Computed values

crystal & symmetry & case & functional & remark & surface energy γ [J/m²] \\
\hline
Mg-Pt-In-Al compound Mg4Pt2InAl & P-6m2, hexagonal & (11-20) surface plane, film thickness 6.7 Å & hybrid DFT (HSE06) & doubtful: it includes the strain energy of another functional's geometry & 1.10 \\